DFT results

4H-SiC, C_i–H_i, M_tot = 1 μ_B at q = 0, M_tot = 0 μ_B at q = -1, metastable state at q = -1
functional: HISS
remark: this method missed its lab check
charge-state transition level (0/-1) referenced to the VBM: 3.13 eV
charge-state transition level (0/-1) under the CBM: 0.55 eV